First-principles data

[HSE06 ΔSCF on r²SCAN+rVV10 geometries] monoclinic HfO2 (-111) surface after fluorination (18.3 × 10¹⁴ F atoms/cm²), Co atom (bonded to 5 C and Co; one of 2 alike) of intact adsorbed dicobalt hexacarbonyl tert-butylacetylene, surface coverage 0.76 nm⁻² (remark: not checked against measurements; the surface is metastable, as it has a lower form; a bond of the surface opens; less sure, as electrons probably drifted into a level that the hole pulls down; less sure for a transition metal in a compound): core-level Co 2p3/2 binding-energy shift (relative to Co bonded to 5 C and Co in gaseous CCTBA) = 0.05 eV
[harmonic transition-state theory on rev-vdW-DF2] reaction CH3OH* → CH3* + OH* on Ru(10-15) precovered with 1.2 dmbd per nm², 1.69 nm² cell, dmbd: 2,3-dimethylbutadiene (remark: this method missed its lab check on clean surfaces' barriers): log10(k1/s⁻¹), forward step, T = 200 °C = 0.6, log10(k1/s⁻¹), forward step, T = 300 °C = 2.8, log10(k1/s⁻¹), forward step, T = 400 °C = 4.3, lg(k_rev/s⁻¹) at 300 °C, site-normalised, unit coverages = -11.1, common logarithm of the reaction probability per surface collision from the gas phase at 300 °C, layer blocking not included = -5.4
[DFT-r2SCAN] titanium disilicide (TiSi2) in Fddd, orthorhombic, unsupported 0.62-nm-thick nanosheet with (010) faces, made, shortest axis: a, longest axis: c, atomic layers: 9, termination: Si on both faces (cut 0.72 Å above the next Ti layer), top-face adsorbate: ordered H, coverage: 4.9 atoms/nm², temperature: 300 K, transport direction: [100] (remark: not checked against measurements): width-normalised ballistic conductance for a chemical potential shift of -0.2 eV = 2.71 G₀/nm, width-normalised ballistic conductance for a chemical potential shift of -0.1 eV = 2.33 G₀/nm, width-normalised ballistic conductance for a chemical potential shift of +0.1 eV = 2.66 G₀/nm, width-normalised ballistic conductance for a chemical potential shift of +0.2 eV = 4.10 G₀/nm
[DFT-r2SCAN] amorphous indium gallium zinc oxide with an atomic ratio of In:Ga:Zn = 1:4:1, O atom (bonded to 3 Ga; 2.77 Å from the defect) at an O vacancy (charge 0; the missing O was bonded to 1 In and 3 Ga; nearest metals Ga at 1.5 Å, Ga at 2.0 Å, Ga at 2.4 Å, In at 2.5 Å and Ga at 3.2 Å) (remark: not checked against measurements; a learned potential made the glass; with the core hole its sign may differ): initial-state O 1s core-level shift (CLS) from the mean O binding energy in the defect-free film = 0.04 eV, O 1s binding energy shift in the initial-state approximation, relative to the same atom without the defect = 0.06 eV
[DFT-HSE06] α-alumina in R-3c, rhombohedral, magnesium-carbon pair (Mg_Al–C_O), charge 0, spin 1/2, about C1 symmetry, nucleus: Al with 5 O at 1.79 to 2.06 Å and 1 C at 2.00 Å, 2.0 Å from the atom with the most spin (remark: the isotropic part lacks core polarization): smallest-magnitude principal value of the ²⁷Al hyperfine tensor = 9.18 MHz, intermediate-magnitude principal value of the ²⁷Al hyperfine tensor = 9.46 MHz, largest-magnitude principal value of the ²⁷Al hyperfine tensor = 26.0 MHz
[PBE0-D3(BJ)//ωB97X-D3(BJ)] the product complex of the gas-phase abstraction Pt(CH3)3Cp + F → Pt(CH2)(CH3)2Cp + HF, doublet (remark: not checked against measurements): H − H(separated reactants) at 298 K = -181.4 kJ/mol
[DFT-r2SCAN] one hydrogen atom introduced into the amorphous Ru72B28 structure, one structural model, bottleneck (highest saddle) of the easiest percolating pathway, distances to Ru: 1.69, 1.70, 1.78 Å (remark: a learned potential made the glass): Bader charge on H = -0.20 e, approximate V̄_H per atom = 3.6 Å^3, Δr_max over all host atoms (found for B) = 0.32 Å
[LAK on r²SCAN geometries] amorphous In-Ga-O with In:Ga = 2:1, Ga atom (neighbours O at 1.86, 1.91, 1.91 and 2.00 Å; H at 1.77 Å; nearest metal In at 3.01 Å; 1.77 Å from the defect) at an O vacancy holding two H (charge 0; as two H on metals; the missing O was bonded to 1 In and 2 Ga; nearest metals Ga at 2.0 Å, Ga at 2.1 Å, In at 2.4 Å, In at 2.9 Å and Ga at 3.6 Å) (remark: such values missed their lab check; a learned potential made the glass; the sign means little, as η is near 1): NQCC C_Q for Ga-71 = 7.1 MHz, EFG asymmetry parameter η = 0.85
[r²SCAN+rVV10 with HSE06 band edges] alpha-bismuth selenide, iron dopant on a bismuth site (Fe_Bi) (remark: a further charge may be stable; this method missed its lab check): highest stable defect charge state = 0.00 e, lowest thermodynamically stable charge state = -1 e
[DFT-r2SCAN] amorphous indium gallium zinc oxide with an atomic ratio of In:Ga:Zn = 5:1:3, O atom (bonded to 2 In and 2 Zn; 2.54 Å from the defect) at interstitial H (charge +1; as a hydroxyl; nearest metals Zn at 2.4 Å, Zn at 2.5 Å, Zn at 2.5 Å, In at 2.6 Å and In at 2.7 Å) (remark: not checked against measurements; a learned potential made the glass; the structure isn't a minimum in HSE06; includes a lasting rearrangement of the glass; without the cell's charged background, about 0.2 eV higher per unit of positive charge; with the core hole its sign may differ): initial-state O 1s core-level shift (CLS) from the mean O binding energy in the defect-free film = 0.09 eV, O 1s binding energy shift in the initial-state approximation, relative to the same atom without the defect = -0.04 eV
[DFT-HSE06] Al2O3 on cation-terminated In0.5Ga0.5As(001), O atom (bonded to 1 Si at 1.64 Å and 1 Al at 1.91 Å with an angle of 123°; bonded to the added Si; 0.4 Å into the amorphous Al2O3 from the interface) at a Ga dangling bond (backed by two As and one O) with Si in place of the Ga (charge +1; spin moment 1 μB; 0.5 Å into the In0.5Ga0.5As from the interface) in a stack (remark: one small model of the interface; the alloy is an ordered stand-in; the defect has rebonded away from its first site): oxygen partial atomic charge (IAO scheme, ground state) = -0.83 e
[DFT-r2SCAN] F-bearing amorphous SiO2, rearranged, one impact of a neutral 25 eV Ar atom, 0° incidence (along the normal), aimed 0.1 Å from the top Si atom, passing an F 0.8 Å above the top at 0.89 Å and an Si 0.4 Å below the top at 0.10 Å, slab temperature 0 K, at the time the force on the projectile peaks (remark: not checked against measurements; one trajectory, not a mean; a learned potential made the glass): potential energy U, with U = 0 for the slab at rest and the projectile infinitely far away = 7.09 eV
[DFT-HSE06] wurtzite aluminum nitride in P6_3mc, hexagonal, titanium-beryllium pair (Ti_Al–Be_Al), lowest formation energy configuration for each q (remark: not checked against measurements): change in charged-state formation energy at EF = VBM, q = -1, hydrostatic ΔV/V = -1.5% = 5 meV, change in charged-state formation energy at EF = VBM, q = -1, hydrostatic ΔV/V = +1.5% = -10 meV, formation enthalpy change of the defect in charge state -1 with -2% equibiaxial strain in the (001) plane, Fermi energy at the valence-band edge = 302 meV, formation enthalpy change of the defect in charge state -1 with +2% equibiaxial strain in the (001) plane, Fermi energy at the valence-band edge = -367 meV, E_form(ε = -1%) − E_form(ε = 0), uniaxial σ ∥ [100], q = -1, EF = EV, lowest-energy orientation = 50 meV, E_form(ε = +1%) − E_form(ε = 0), uniaxial σ ∥ [100], q = -1, EF = EV, lowest-energy orientation = -72 meV
[transition-state theory on r²SCAN+rVV10] SnO2 (amorphous), reaction Sn-O + HBr → Sn-Br + H-O of one molecule with one Sn-O bond, single typical site: bond length 2.05 Å, Sn under attack with 6 O neighbors, departing O with 3 Sn neighbors and angles to the bond of 102° and 130° (remark: not checked against measurements; a learned potential made the glass; other bonds change too; the search is unsure in glasses with a metal; no tunnelling or back reaction): log₁₀ k (k in s⁻¹, from the reactant complex, 400 °C) = 12.6, log₁₀ k (k in s⁻¹, from the reactant complex, 900 °C) = 12.9
[r²SCAN+rVV10] V/GaN(10-10) (single adatom, bare surface) (remark: a lower site may have been missed; functionals disagree on its spin): adatom–N bond length (shortest) at the lowest-barrier diffusion transition state = 1.96 Å, elevation above the unadsorbed surface's outermost atom at the activated state of the easiest hop = 1.60 Å, Bader charge at the transition state for the most favourable hop = 0.87 e, adatom spin moment magnitude (Hirshfeld) at the lowest-barrier hopping saddle point = 2.99 μ_B
[TASK on r²SCAN+rVV10 geometries] a shorted capacitor of polar (Pca21) Hf0.5Zr0.5O2 (001) between Mo(110) electrodes, 8 cation planes thick, ordered alloy, bcc Mo strained to fit the film, abrupt single-domain model, polarization counted from cubic fluorite, with 1/2 O removed for each outermost cation at its top interface, at the top electrode (remark: the same calculation in r2SCAN+rVV10 missed its lab check; includes any change in the interface's bonding): change in electron barrier height on polarisation reversal (pointing away from the electrode minus towards it) = 0.44 eV